Simulation summary

Er2RhAs2 (space group P63/mmc), (10-13) surface | r²SCAN+rVV10 | work function: 3.97 eV
Rh3Ge2 (space group P-3m1), (0001) surface | r2SCAN | adsorption energy of whole CH4 in r2SCAN: -0.11 eV
orthorhombic Ti₅Ge₄ (space group Pnma, no. 62), (010) surface | PBEsol | surface energy: 1.80 J/m2
hexagonal Ni₂Te₃Se (space group P6₃mc, no. 186), (0001) surface, no spin | r²SCAN+rVV10 | surface energy: 0.29 J/m2
monoclinic BaBeGeO₄ (space group P2₁/c, no. 14) | r2SCAN | density: 4.91 g/cm³ | energy above competing phases: 6 meV/atom | cohesive energy: 5.61 eV/atom
rhombohedral PdTi₂AsTe₂ (space group R3̄m, no. 166), (0001) surface | r2SCAN | work function: 4.39 eV
orthorhombic Cu₂HgTeI₂ (space group Cmc2₁, no. 36) | HSE06 with spin-orbit coupling | computed band gap: 1.74 eV
tetragonal CoOs₂Au₂Al₄ (space group I4/mmm, no. 139) | r2SCAN | formation energy: -0.45 eV/atom